| Formula | Case | Theory | Remark | Result |
|---|---|---|---|---|
| aqueous-phase scission of the gallium–phosphorus bond in Ga(OH)<sub>2</sub>(H<sub>2</sub>O)-PH<sub>2</sub> (a molecular model for GaP) by H<sub>3</sub>PO<sub>4</sub> | no further explicit waters, etchant at 1 mol/L, a path on which the metal first binds the new group | LC-ωPBE-D3(BJ)/SMD//B3LYP-D4 | this method missed its lab check; includes the metal's uptake of water; the metal may hold too few waters | Gibbs energy of the reactant complex relative to the separated reactants (25 °C) -33.8 kJ/mol; Gibbs energy of the first transition state relative to the separated reactants (Ga-O forms and H transfer, 25 °C) -15.3 kJ/mol; Gibbs energy of the first intermediate relative to the separated reactants (with the bond whole and a new group other than water on the metal, 25 °C) -46.8 kJ/mol; Gibbs energy of the second transition state relative to the separated reactants (3 H transfers, 25 °C) 0.6 kJ/mol; Gibbs energy of the second intermediate relative to the separated reactants (with the bond whole and a new group other than water on the metal, 25 °C) -42.8 kJ/mol; Gibbs energy of the product complex relative to the separated reactants (25 °C) -34.9 kJ/mol |
| hydrolysis of the Si–Ge bond in the SiGe cluster model Si(OH)F<sub>2</sub>-GeH<sub>3</sub> by H2O in aqueous solution | 3 further explicit waters, in pure water, associative path | PBE0-D3(BJ)/SMD//B3LYP-D4 | this method missed its lab check | Gibbs energy of the reactant complex relative to the separated reactants (25 °C) 8.5 kJ/mol; Gibbs energy of the first transition state relative to the separated reactants (Si-O forms and 2 H transfers, 25 °C) 45.2 kJ/mol; Gibbs energy of the first intermediate relative to the separated reactants (adduct, 25 °C) 29.9 kJ/mol; Gibbs energy of the second transition state relative to the separated reactants (Si-Ge breaks, 25 °C) 67.7 kJ/mol; Gibbs energy of the second intermediate relative to the separated reactants (with the bond broken and a new group on the center, 25 °C) 47.0 kJ/mol; Gibbs energy of the product complex relative to the separated reactants (25 °C) -79.9 kJ/mol |
| the aqueous cleavage of the Si-C bond of Si(OSiH3)2(OH)-CH3 (a cluster model of a low-k organosilicate) by OH⁻ with N(CH3)4⁺ | 3 further explicit waters, etchant at 1 mol/L, its parts already together, associative path | r2SCAN-D4/SMD//B3LYP-D4 | this method missed its lab check | Gibbs energy of the reactant complex relative to the separated reactants (25 °C) -19.8 kJ/mol; Gibbs energy of the first transition state relative to the separated reactants (Si-O forms, 25 °C) 50.2 kJ/mol; Gibbs energy of the intermediate relative to the separated reactants (adduct, 25 °C) 27.3 kJ/mol; Gibbs energy of the second transition state relative to the separated reactants (Si-C breaks and H transfer, 25 °C) 121.7 kJ/mol; Gibbs energy of the product complex relative to the separated reactants (25 °C) -106.9 kJ/mol |
| Si–Si bond-breaking reaction of OH⁻ with SiF<sub>3</sub>-SiF<sub>3</sub>, a cluster model for silicon, in water | 3 further explicit waters, etchant at 1 mol/L, associative path | ωB97M-V/SMD//B3LYP-D4 | this method missed its lab check | Gibbs energy of the reactant complex relative to the separated reactants (25 °C) 32.0 kJ/mol; Gibbs energy of the first transition state relative to the separated reactants (Si-O forms and H transfer, 25 °C) 35.5 kJ/mol; Gibbs energy of the first intermediate relative to the separated reactants (adduct, 25 °C) -118.5 kJ/mol; Gibbs energy of the second transition state relative to the separated reactants (Si-Si breaks, 25 °C) -86.0 kJ/mol; Gibbs energy of the second intermediate relative to the separated reactants (with the bond broken and a new group on the center, 25 °C) -96.7 kJ/mol; Gibbs energy of the third intermediate relative to the separated reactants (with the bond broken and a new group on the center, 25 °C) -100.3 kJ/mol |
| hydrolytic Si–N scission mediated by aqueous NH<sub>3</sub> in a Si(NH<sub>2</sub>)F<sub>2</sub>-NHSiH<sub>3</sub> cluster representing silicon nitride | 3 further explicit waters, etchant at 1 mol/L, associative path | PBE0-D3(BJ)/SMD//B3LYP-D4 | this method missed its lab check | Gibbs energy of the reactant complex relative to the separated reactants (25 °C) 24.5 kJ/mol; Gibbs energy of the first transition state relative to the separated reactants (Si-O forms and H transfer, 25 °C) 42.7 kJ/mol; Gibbs energy of the first intermediate relative to the separated reactants (adduct, 25 °C) -8.2 kJ/mol; Gibbs energy of the second transition state relative to the separated reactants (H transfer, 25 °C) -9.4 kJ/mol; Gibbs energy of the second intermediate relative to the separated reactants (adduct, 25 °C) -27.6 kJ/mol; Gibbs energy of the third transition state relative to the separated reactants (Si-O forms, 25 °C) 17.8 kJ/mol |
| the aqueous oxidation of the Si-Sn bond of SiF3-SnH3 (a cluster model of SiGeSn) by H2O2 | 3 further explicit waters, etchant at 1 mol/L, multistep oxidation | ωB97M-V/C-PCM//B3LYP-D4 | this method missed its lab check | Gibbs energy of the reactant complex relative to the separated reactants (25 °C) 29.5 kJ/mol; Gibbs energy of the first intermediate relative to the separated reactants (adduct, 25 °C) 41.7 kJ/mol; Gibbs energy of the second transition state relative to the separated reactants (Si-O forms, 25 °C) 68.9 kJ/mol; Gibbs energy of the second intermediate relative to the separated reactants (adduct, 25 °C) 66.8 kJ/mol; Gibbs energy of the third transition state relative to the separated reactants (Sn-O forms, Si-Sn breaks, O-O breaks and H transfer, 25 °C) 72.1 kJ/mol |
| aqueous Si–Si hydrolysis of the silicon model cluster SiH<sub>2</sub>(SiH<sub>3</sub>)–SiH<sub>3</sub> | 2 further explicit waters, in pure water, direct path with no adduct | ωB97M-V/C-PCM//B3LYP-D4 | this method missed its lab check | Gibbs energy of the reactant complex relative to the separated reactants (25 °C) 30.4 kJ/mol; Gibbs energy of the transition state relative to the separated reactants (Si-O forms, Si-Si breaks and H transfer, 25 °C) 161.7 kJ/mol; Gibbs energy of the product complex relative to the separated reactants (25 °C) -44.2 kJ/mol |
| Si-O bond of Si(OH)<sub>3</sub>-OC<sub>2</sub>H<sub>5</sub> (model cluster of deposited SiO<sub>2</sub>) cleaved in water by H<sub>3</sub>PO<sub>4</sub> | 3 further explicit waters, etchant at 1 mol/L, associative path | r2SCAN-D4/SMD//B3LYP-D4 | this method missed its lab check | Gibbs energy of the reactant complex relative to the separated reactants (25 °C) 0.2 kJ/mol; Gibbs energy of the first transition state relative to the separated reactants (Si-O forms and H transfer, 25 °C) 50.9 kJ/mol; Gibbs energy of the intermediate relative to the separated reactants (adduct, 25 °C) 45.0 kJ/mol; Gibbs energy of the second transition state relative to the separated reactants (Si-O breaks, 25 °C) 50.4 kJ/mol; Gibbs energy of the product complex relative to the separated reactants (25 °C) 1.2 kJ/mol |
| aqueous Al–Sb oxidation reaction between Br2 and the AlCl2(H2O)–SbH2 molecular cluster model of AlSb | 3 further explicit waters, etchant at 1 mol/L, one-step oxidation | r2SCAN-D4/SMD//B3LYP-D4 | this method missed its lab check; includes the metal's uptake of water; the metal may hold too few waters | Gibbs energy of the reactant complex relative to the separated reactants (25 °C) -10.9 kJ/mol; Gibbs energy of the product complex relative to the separated reactants (25 °C) -345.8 kJ/mol |
| aqueous oxidation of the Si-Si bond of SiF3-SiH2CH3 (a cluster model of carbon-doped silicon) by HO2⁻ | 3 further explicit waters, etchant at 1 mol/L, multistep oxidation | ωB97M-V/SMD//B3LYP-D4 | this method missed its lab check | Gibbs energy of the reactant complex relative to the separated reactants (25 °C) 15.0 kJ/mol; Gibbs energy of the intermediate relative to the separated reactants (adduct, 25 °C) -46.3 kJ/mol; Gibbs energy of the second transition state relative to the separated reactants (Si-O forms, Si-Si breaks and O-O breaks, 25 °C) -9.1 kJ/mol; Gibbs energy of the product complex relative to the separated reactants (25 °C) -614.1 kJ/mol |
| aqueous cleavage of the Si-O bond of Si(C(CH3)3)(OH)2-OSiH3 (a cluster model of a low-k film or a silane's monolayer) by acid hydrolysis with H3O⁺ | 3 further explicit waters, etchant at 1 mol/L, associative path | PBE0-D3(BJ)/SMD//B3LYP-D4 | this method missed its lab check; probably too high, as the hydronium must stay beside the bond | Gibbs energy of the reactant complex relative to the separated reactants (25 °C) 22.3 kJ/mol; Gibbs energy of the first transition state relative to the separated reactants (Si-O forms and 2 H transfers, 25 °C) 105.2 kJ/mol; Gibbs energy of the intermediate relative to the separated reactants (adduct, 25 °C) 105.1 kJ/mol; Gibbs energy of the product complex relative to the separated reactants (25 °C) 42.4 kJ/mol |
| aqueous oxidation of the Si-P bond of SiH2(OH)-PH2 (a cluster model of phosphorus-doped silicon) by H2O2 with F⁻ | 3 further explicit waters, etchant at 1 mol/L, its parts already together, multistep oxidation | DLPNO-CCSD(T)/CBS//B3LYP-D4 plus ωB97M-V/SMD solvation | this method missed its lab check | Gibbs energy of the reactant complex relative to the separated reactants (25 °C) 10.7 kJ/mol; Gibbs energy of the first transition state relative to the separated reactants (Si-O forms and H transfer, 25 °C) 56.4 kJ/mol; Gibbs energy of the intermediate relative to the separated reactants (adduct, 25 °C) 51.3 kJ/mol; Gibbs energy of the second transition state relative to the separated reactants (P-O forms, Si-P breaks, O-O breaks and 2 H transfers, 25 °C) 69.2 kJ/mol; Gibbs energy of the product complex relative to the separated reactants (25 °C) -414.5 kJ/mol |
| wet-etch step in which aqueous F⁻ breaks the Si-H bond on silicon (modeled as the cluster Si(SiH<sub>3</sub>)<sub>3</sub>-H) | no further explicit waters, etchant at 1 mol/L, associative path | LC-ωPBE-D3(BJ)/SMD//B3LYP-D4 | this method missed its lab check; with so few waters the separated reactants lie too high, so the etchant seems too reactive | Gibbs energy of the reactant complex relative to the separated reactants (25 °C) 7.9 kJ/mol; Gibbs energy of the intermediate relative to the separated reactants (adduct, 25 °C) -9.2 kJ/mol; Gibbs energy of the product complex relative to the separated reactants (25 °C) 85.1 kJ/mol |
| reaction SiH(CH<sub>3</sub>)<sub>2</sub>-OSiH<sub>3</sub> + OH⁻ (aqueous Si–O cleavage, cluster model for silylated oxides or low-k films) | 3 further explicit waters, etchant at 1 mol/L, associative path | PBE0-D3(BJ)/SMD//B3LYP-D4 | this method missed its lab check | Gibbs energy of the reactant complex relative to the separated reactants (25 °C) 37.9 kJ/mol; Gibbs energy of the first transition state relative to the separated reactants (Si-O forms, 25 °C) 60.2 kJ/mol; Gibbs energy of the intermediate relative to the separated reactants (adduct, 25 °C) 48.2 kJ/mol; Gibbs energy of the second transition state relative to the separated reactants (Si-O breaks, 25 °C) 56.1 kJ/mol; Gibbs energy of the product complex relative to the separated reactants (25 °C) 1.9 kJ/mol |
| the aqueous cleavage of the Si-N bond of Si(CH3)2(NH2)-NHSiH3 (a cluster model of SiCN) by H3PO4 with H3O⁺ | 3 further explicit waters, etchant at 1 mol/L, its parts already together, associative path | r2SCAN-D4/SMD//B3LYP-D4 | this method missed its lab check | Gibbs energy of the reactant complex relative to the separated reactants (25 °C) -38.0 kJ/mol; Gibbs energy of the first intermediate relative to the separated reactants (adduct, 25 °C) -30.5 kJ/mol; Gibbs energy of the second transition state relative to the separated reactants (H transfer, 25 °C) -26.3 kJ/mol; Gibbs energy of the second intermediate relative to the separated reactants (adduct, 25 °C) -55.7 kJ/mol; Gibbs energy of the third transition state relative to the separated reactants (Si-N breaks, 25 °C) -48.6 kJ/mol; Gibbs energy of the product complex relative to the separated reactants (25 °C) -83.2 kJ/mol |
| wet-etch step in which aqueous NH<sub>2</sub>O⁻ breaks the Si-Ge bond of the SiGe cluster model Si(GeH<sub>3</sub>)<sub>2</sub>(OH)-GeH<sub>3</sub> | 3 further explicit waters, etchant at 1 mol/L, associative path | ωB97M-V/C-PCM//B3LYP-D4 | this method missed its lab check | Gibbs energy of the reactant complex relative to the separated reactants (25 °C) -31.6 kJ/mol; Gibbs energy of the first transition state relative to the separated reactants (Si-O forms and H transfer, 25 °C) 6.7 kJ/mol; Gibbs energy of the first intermediate relative to the separated reactants (adduct, 25 °C) -21.9 kJ/mol; Gibbs energy of the second intermediate relative to the separated reactants (with the bond broken and a new group on the center, 25 °C) -27.2 kJ/mol; Gibbs energy of the third transition state relative to the separated reactants (H transfer, 25 °C) -20.2 kJ/mol; Gibbs energy of the product complex relative to the separated reactants (25 °C) -92.0 kJ/mol |
| Si-H bond cleavage in SiH(GeH<sub>3</sub>)<sub>2</sub>-H (SiGe cluster model) by aqueous NH<sub>2</sub>O⁻ | 3 further explicit waters, etchant at 1 mol/L, associative path | PBE0-D3(BJ)/SMD//B3LYP-D4 | this method missed its lab check | Gibbs energy of the reactant complex relative to the separated reactants (25 °C) 28.6 kJ/mol; Gibbs energy of the intermediate relative to the separated reactants (adduct, 25 °C) 6.0 kJ/mol; Gibbs energy of the second transition state relative to the separated reactants (Si-H breaks and 2 H transfers, 25 °C) 73.8 kJ/mol; Gibbs energy of the product complex relative to the separated reactants (25 °C) -37.1 kJ/mol |
| oxidation of the Si–Ge bond in the SiGe cluster model Si(OH)<sub>2</sub>F-GeH<sub>3</sub> by H<sub>2</sub>O<sub>2</sub> in aqueous solution | 3 further explicit waters, etchant at 1 mol/L, multistep oxidation | LC-ωPBE-D3(BJ)/SMD//B3LYP-D4 | this method missed its lab check | Gibbs energy of the reactant complex relative to the separated reactants (25 °C) 19.0 kJ/mol; Gibbs energy of the intermediate relative to the separated reactants (adduct, 25 °C) 60.6 kJ/mol; Gibbs energy of the second transition state relative to the separated reactants (Ge-O forms, Si-Ge breaks, O-O breaks and H transfer, 25 °C) 105.4 kJ/mol; Gibbs energy of the product complex relative to the separated reactants (25 °C) -451.2 kJ/mol |
| TiF<sub>3</sub>-NH<sub>2</sub> + H2O reaction (aq, Ti–N cleavage, cluster model of oxidized Ti nitride surface) | 3 further explicit waters, in pure water, hydrolysis | ωB97M-V/C-PCM//B3LYP-D4 | this method missed its lab check; includes the metal's uptake of water; the metal may hold too few waters | Gibbs energy of the reactant complex relative to the separated reactants (25 °C) -112.3 kJ/mol; Gibbs energy of the transition state relative to the separated reactants (Ti-N breaks, 25 °C) -63.5 kJ/mol; Gibbs energy of the product complex relative to the separated reactants (25 °C) -108.3 kJ/mol |
| the aqueous cleavage of the Si-Si bond of Si(OH)-Si at a corner of a ten-atom cage cut from silicon and capped with H, as on a (111) face (a cluster model of silicon) by water (helped by NH3) | 3 further explicit waters, etchant at 1 mol/L, direct path with no adduct | LC-ωPBE-D3(BJ)/SMD//B3LYP-D4 | this method missed its lab check | Gibbs energy of the reactant complex relative to the separated reactants (25 °C) 15.8 kJ/mol; Gibbs energy of the first transition state relative to the separated reactants (Si-O forms, Si-Si breaks and H transfer, 25 °C) 65.3 kJ/mol; Gibbs energy of the intermediate relative to the separated reactants (with the bond broken and a new group on the center, 25 °C) 55.4 kJ/mol; Gibbs energy of the second transition state relative to the separated reactants (H transfer, 25 °C) 68.0 kJ/mol; Gibbs energy of the product complex relative to the separated reactants (25 °C) -46.7 kJ/mol |
| the aqueous oxidation of the Si-Si bond of Si(SiH3)F2-SiH3 (a cluster model of silicon) by H2O2 | 2 further explicit waters, etchant at 1 mol/L, multistep oxidation | LC-ωPBE-D3(BJ)/SMD//B3LYP-D4 | this method missed its lab check | Gibbs energy of the reactant complex relative to the separated reactants (25 °C) 19.8 kJ/mol; Gibbs energy of the intermediate relative to the separated reactants (adduct, 25 °C) 43.9 kJ/mol; Gibbs energy of the second transition state relative to the separated reactants (Si-O forms, Si-Si breaks, O-O breaks and 2 H transfers, 25 °C) 76.2 kJ/mol; Gibbs energy of the product complex relative to the separated reactants (25 °C) -517.1 kJ/mol |
| aqueous-phase scission of the zinc–tellurium bond in Zn(OH)(H<sub>2</sub>O)<sub>2</sub>-TeH (a molecular model for ZnTe) by HBr | 3 further explicit waters, etchant at 1 mol/L, its parts already together, a path on which the metal first binds the new group | r2SCAN-D4/SMD//B3LYP-D4 | this method missed its lab check; includes the metal's uptake of water; the metal may hold too few waters | Gibbs energy of the reactant complex relative to the separated reactants (25 °C) -56.4 kJ/mol; Gibbs energy of the first transition state relative to the separated reactants (Zn-Br forms, 25 °C) -41.9 kJ/mol; Gibbs energy of the intermediate relative to the separated reactants (with the bond whole and a new group other than water on the metal, 25 °C) -72.3 kJ/mol; Gibbs energy of the second transition state relative to the separated reactants (Zn-Te breaks, 25 °C) -22.9 kJ/mol; Gibbs energy of the product complex relative to the separated reactants (25 °C) -33.6 kJ/mol |
| acidic hydrolysis of SiH<sub>3</sub>-H with H<sub>3</sub>O⁺ in aqueous solution (Si–H bond scission) | 3 further explicit waters, etchant at 1 mol/L, direct path with no adduct | PBE0-D3(BJ)/SMD//B3LYP-D4 | this method missed its lab check; probably too high, as the hydronium must stay beside the bond | Gibbs energy of the reactant complex relative to the separated reactants (25 °C) 27.6 kJ/mol; Gibbs energy of the transition state relative to the separated reactants (Si-O forms, Si-H breaks and 3 H transfers, 25 °C) 124.2 kJ/mol; Gibbs energy of the product complex relative to the separated reactants (25 °C) -10.4 kJ/mol |
| aqueous-phase scission of the germanium–oxygen bond in Ge(OH)<sub>3</sub>-OGe(OH)<sub>3</sub> (a molecular model for GeO<sub>2</sub>) by H<sub>3</sub>PO<sub>4</sub> | 2 further explicit waters, etchant at 1 mol/L, associative path | ωB97M-V/C-PCM//B3LYP-D4 | this method missed its lab check | Gibbs energy of the reactant complex relative to the separated reactants (25 °C) 6.4 kJ/mol; Gibbs energy of the first transition state relative to the separated reactants (Ge-O forms, 25 °C) 11.2 kJ/mol; Gibbs energy of the first intermediate relative to the separated reactants (adduct, 25 °C) 9.8 kJ/mol; Gibbs energy of the second transition state relative to the separated reactants (H transfer, 25 °C) 33.1 kJ/mol; Gibbs energy of the second intermediate relative to the separated reactants (adduct, 25 °C) 14.6 kJ/mol; Gibbs energy of the third transition state relative to the separated reactants (Ge-O breaks, 25 °C) 19.0 kJ/mol |